First-principles data

DFT (r2SCAN) run on Hf5CoSb2 (I4/mcm) finished: bulk modulus = 121 GPa
DFT (r2SCAN) run on Co3Rh (P-6m2) finished: magnetic moment = 1.54 μB per atom